First-principles data

Q: What does HSE06 on r2SCAN geometries give for an O atom (bonded to 3 In; 3.28 Å from the defect) at an O vacancy (charge +2; the missing O was bonded to 4 In; nearest metals In at 2.3 Å, In at 2.3 Å, In at 2.5 Å, In at 2.7 Å and Ga at 3.8 Å) in amorphous ternary oxide containing indium and gallium in a mole ratio of 2 to 1 (remark: such values missed their lab check; a learned potential made the glass)?
A: The C_Q(¹⁷O) is 4.97 MHz.

Q: What does r2SCAN give for an O atom (bonded to 3 Ga at 1.84 to 1.89 Å) in amorphous ternary oxide containing gallium and zinc in a mole ratio of 5 to 1 (pristine structure from quench run 4) (remark: such values missed their lab check; a learned potential made the glass)?
A: The C_Q(¹⁷O) is 5.53 MHz and the η (EFG) is 0.20.

Task: estimate the HSE06 on r2SCAN geometries result for an O atom (bonded to 2 In and 2 Ga at 1.93 to 2.22 Å) in amorphous ternary oxide containing indium and gallium in a mole ratio of 1 to 1 (pristine structure from quench run 6) (remark: such values missed their lab check; a learned potential made the glass; the sign means little, as η is near 1).
Answer: C_Q(¹⁷O) 2.01 MHz

Task: estimate the LAK on r2SCAN geometries result for an O atom (bonded to 1 In and 3 Zn; 3.95 Å from the defect) at interstitial H (charge +1; as a hydroxyl; nearest metals Zn at 2.4 Å, In at 2.8 Å, In at 2.8 Å, In at 2.9 Å and In at 3.2 Å) in amorphous ternary oxide containing indium and zinc in a mole ratio of 2 to 1 (remark: such values missed their lab check; a learned potential made the glass).
Answer: C_Q(¹⁷O) -1.54 MHz

Task: estimate the r2SCAN result for an O atom (bonded to 1 In and 2 Ga at 1.82 to 2.39 Å) in amorphous In-Ga oxide (In:Ga = 1:5) (defect-free, quenched sample 5) (remark: such values missed their lab check; a learned potential made the glass).
Answer: C_Q(¹⁷O) 5.10 MHz and η (EFG) 0.68

Q: What does r2SCAN give for an O atom (bonded to 1 Ga and 2 Zn; to 1 Ga and 3 Zn without the defect; 1.96 Å from the defect) at interstitial H (charge +1; as a hydroxyl; nearest metals Ga at 2.4 Å, Ga at 2.5 Å, Ga at 2.6 Å, Zn at 2.9 Å and Zn at 3.1 Å) in amorphous ternary oxide containing gallium and zinc in a mole ratio of 1 to 1 (remark: such values missed their lab check; a learned potential made the glass; includes a lasting rearrangement of the glass)?
A: The C_Q(¹⁷O) is -4.42 MHz and the η (EFG) is 0.85.

Q: What does r2SCAN give for an O atom (bonded to 3 In and 1 Zn; 2.80 Å from the defect) at an O vacancy holding two H (charge 0; as two H on metals; the missing O was bonded to 3 In; nearest metals In at 2.0 Å, In at 2.3 Å, In at 2.5 Å, Zn at 2.9 Å and In at 3.4 Å) in amorphous In-Zn oxide (In:Zn = 5:1) (remark: such values missed their lab check; a learned potential made the glass)?
A: The C_Q(¹⁷O) is 2.81 MHz and the η (EFG) is 0.65.

Q: What does HSE06 on r2SCAN geometries give for an O atom (bonded to 1 In and 3 Zn; 3.75 Å from the defect) at interstitial H (charge -1; as a hydroxyl; nearest metals Zn at 2.2 Å, Zn at 2.4 Å, Zn at 2.5 Å, Zn at 2.5 Å and Zn at 2.6 Å) in amorphous ternary oxide containing indium and zinc in a mole ratio of 1 to 3 (remark: such values missed their lab check; a learned potential made the glass; it may ionize in a larger cell; metals trap two of the electrons, and in HSE06 such forms are almost never as stable as charge +1)?
A: The C_Q(¹⁷O) is 2.79 MHz.

Task: estimate the r2SCAN result for an O atom (bonded to 3 Ga at 1.85 to 1.94 Å) in amorphous Ga2O3 (defect-free, quenched sample 6) (remark: such values missed their lab check; a learned potential made the glass).
Answer: C_Q(¹⁷O) 4.33 MHz and η (EFG) 0.63

Q: What does r2SCAN give for an O atom (bonded to 2 In and 1 Ga; to 2 In and 2 Ga without the defect; 2.48 Å from the defect) at an O vacancy holding two H (charge +2; as one H on metal and a hydroxyl; the missing O was bonded to 2 Ga; nearest metals Ga at 1.8 Å, Ga at 2.0 Å, Ga at 2.7 Å, In at 3.3 Å and In at 3.5 Å) in amorphous ternary oxide containing indium and gallium in a mole ratio of 1 to 2 (remark: such values missed their lab check; a learned potential made the glass)?
A: The C_Q(¹⁷O) is -3.48 MHz and the η (EFG) is 0.77.

Task: estimate the LAK on r2SCAN geometries result for an O atom (bonded to 2 In and 2 Zn; 2.85 Å from the defect) at an O vacancy holding two H (charge 0; as two H on metals; the missing O was bonded to 2 In, 1 Ga and 1 Zn; nearest metals In at 2.0 Å, Ga at 2.3 Å, Zn at 2.6 Å, In at 2.6 Å and Zn at 3.5 Å) in a-InGaZnO<sub>4</sub> at a low density of 4.75 g/cm³ (remark: such values missed their lab check; a learned potential made the glass; includes a lasting rearrangement of the glass; the sign means little, as η is near 1).
Answer: C_Q(¹⁷O) -1.57 MHz

Task: estimate the HSE06 on r2SCAN geometries result for an O atom (bonded to 3 In; 3.78 Å from the defect) at an O vacancy holding two H (charge +2; as one H on metal and a hydroxyl; the missing O was bonded to 3 In and 1 Zn; nearest metals In at 2.1 Å, In at 2.3 Å, Zn at 2.3 Å, In at 2.6 Å and Ga at 3.3 Å) in amorphous phase of In-Ga-Zn-O with 4:1:1 cation stoichiometry (remark: such values missed their lab check; a learned potential made the glass).
Answer: C_Q(¹⁷O) 6.21 MHz

Q: What does r2SCAN give for an O atom (bonded to 2 In and 1 Ga; 3.01 Å from the defect) at an O vacancy with one H 3.5 Å away (charge -1; as H on metal; the missing O was bonded to 1 Ga and 3 Zn; the metals nearest to the vacant site are Zn at 1.5 Å, Ga at 1.7 Å, Zn at 2.0 Å, In at 3.3 Å and Ga at 3.5 Å) in amorphous In-Ga-Zn oxide (In:Ga:Zn = 3:2:1) (remark: such values missed their lab check; a learned potential made the glass; metals trap two of the electrons, and in HSE06 such forms are almost never as stable as charge +1)?
A: The C_Q(¹⁷O) is 5.19 MHz and the η (EFG) is 0.18.

Task: estimate the LAK on r2SCAN geometries result for an O atom (bonded to 4 In; 3.26 Å from the defect) at an O vacancy holding two H (charge +2; as one H on metal and a hydroxyl; the missing O was bonded to 4 In; nearest metals In at 2.2 Å, In at 2.2 Å, In at 2.2 Å, In at 2.7 Å and In at 3.8 Å) in amorphous ternary oxide containing indium and gallium in a mole ratio of 3 to 1 (remark: such values missed their lab check; a learned potential made the glass; the sign means little, as η is near 1).
Answer: C_Q(¹⁷O) 2.98 MHz

Q: What does HSE06 on r2SCAN geometries give for an O atom (bonded to 1 In, 1 Ga and 1 Zn at 1.85 to 2.11 Å) in amorphous In-Ga-Zn oxide (In:Ga:Zn = 2:3:1) (defect-free, quenched sample 7) (remark: such values missed their lab check; a learned potential made the glass)?
A: The C_Q(¹⁷O) is 4.09 MHz.

Q: What does LAK on r2SCAN geometries give for an O atom (bonded to 2 Ga and 1 Zn; to 2 Ga and 2 Zn without the defect; 3.12 Å from the defect) at an O vacancy holding one H (charge -1; as H on metal; the missing O was bonded to 1 In, 1 Ga and 2 Zn; nearest metals Ga at 1.7 Å, Zn at 1.9 Å, Zn at 1.9 Å, In at 2.6 Å and Ga at 3.2 Å) in amorphous phase of In-Ga-Zn-O with 4:2:3 cation stoichiometry (remark: such values missed their lab check; a learned potential made the glass; metals trap two of the electrons, and in HSE06 such forms are almost never as stable as charge +1)?
A: The C_Q(¹⁷O) is 2.32 MHz.

Task: estimate the r2SCAN result for an O atom (bonded to 1 Ga and 2 Zn; 2.98 Å from the defect) (the higher in coupling of 2 such) at an O vacancy with one H 4.0 Å away (charge -1; as H on metal; the missing O was bonded to 1 Ga and 2 Zn; the metals nearest to the vacant site are Zn at 1.4 Å, Zn at 1.7 Å, Ga at 2.1 Å, Ga at 3.1 Å and Zn at 3.2 Å) in amorphous ternary oxide containing gallium and zinc in a mole ratio of 1 to 2 (remark: such values missed their lab check; a learned potential made the glass; metals trap two of the electrons, and in HSE06 such forms are almost never as stable as charge +1).
Answer: C_Q(¹⁷O) 4.17 MHz and η (EFG) 0.55

Q: What does r2SCAN give for an O atom (bonded to 3 Ga at 1.84 to 2.01 Å) in amorphous phase of In-Ga-Zn-O with 1:4:1 cation stoichiometry (pristine structure from quench run 3) (remark: such values missed their lab check; a learned potential made the glass; the sign means little, as η is near 1)?
A: The C_Q(¹⁷O) is -3.34 MHz and the η (EFG) is 0.95.

Task: estimate the LAK on r2SCAN geometries result for an O atom (bonded to 3 In and 1 Zn; 2.86 Å from the defect) at interstitial H (charge +1; as a hydroxyl; nearest metals Zn at 2.3 Å, Zn at 2.3 Å, Zn at 2.6 Å, Zn at 2.9 Å and In at 3.0 Å) in amorphous ternary oxide containing indium and zinc in a mole ratio of 1 to 1 (remark: such values missed their lab check; a learned potential made the glass).
Answer: C_Q(¹⁷O) 2.27 MHz

Task: estimate the LAK on r2SCAN geometries result for an O atom (bonded to 2 In and 1 Zn; to 2 In and 2 Zn without the defect; 2.73 Å from the defect) at an O vacancy holding one H (charge -1; as H on metal; the missing O was bonded to 1 In, 1 Ga and 1 Zn; nearest metals Zn at 1.5 Å, In at 2.1 Å, Ga at 2.5 Å, Zn at 3.3 Å and Zn at 3.4 Å) in amorphous In-Ga-Zn oxide (In:Ga:Zn = 5:1:3) (remark: such values missed their lab check; a learned potential made the glass; it may ionize in a larger cell; metals trap two of the electrons, and in HSE06 such forms are almost never as stable as charge +1).
Answer: C_Q(¹⁷O) 5.47 MHz

Task: estimate the r2SCAN result for an O atom (bonded to 1 In, 1 Ga and 2 Zn; to 1 In, 2 Ga and 1 Zn without the defect; 1.65 Å from the defect) at an O vacancy (charge +2; the missing O was bonded to 1 Ga and 3 Zn; nearest metals Zn at 2.0 Å, Zn at 2.0 Å, Ga at 2.2 Å, Zn at 2.8 Å and Ga at 3.0 Å) in amorphous In-Ga-Zn oxide (In:Ga:Zn = 1:3:6) (remark: such values missed their lab check; a learned potential made the glass; includes a lasting rearrangement of the glass).
Answer: C_Q(¹⁷O) 3.94 MHz and η (EFG) 0.81

Task: estimate the LAK on r2SCAN geometries result for an O atom (bonded to 2 In and 2 Zn; 2.61 Å from the defect) (the higher in coupling of 2 such) at interstitial H (charge -1; as H on metal; nearest metals In at 1.9 Å, In at 2.0 Å, Zn at 2.3 Å, Zn at 2.8 Å and In at 3.2 Å) in amorphous phase of In-Ga-Zn-O with 3:1:2 cation stoichiometry (remark: such values missed their lab check; a learned potential made the glass; usually not the lowest form at this charge).
Answer: C_Q(¹⁷O) 2.72 MHz

Task: estimate the r2SCAN result for an O atom (bonded to 3 In at 2.06 to 2.35 Å) in In<sub>2</sub>O<sub>3</sub> with an amorphous structure (pristine structure from quench run 5) (remark: such values missed their lab check; a learned potential made the glass).
Answer: C_Q(¹⁷O) 4.82 MHz and η (EFG) 0.32

Task: estimate the HSE06 on r2SCAN geometries result for an O atom (of a hydroxyl; neighbours Zn at 1.97 Å (which has 4 O), Zn at 1.98 Å (4 O), Zn at 2.46 Å (5 O); H at 0.971 Å; 0.97 Å from the defect) at interstitial H (charge +1; as a hydroxyl; nearest metals Zn at 2.3 Å, Zn at 2.3 Å, Zn at 2.5 Å, Zn at 2.6 Å and Zn at 2.6 Å) in amorphous ternary oxide containing gallium and zinc in a mole ratio of 1 to 5 (remark: such values missed their lab check; a learned potential made the glass).
Answer: C_Q(¹⁷O) -5.98 MHz and η (EFG) 0.83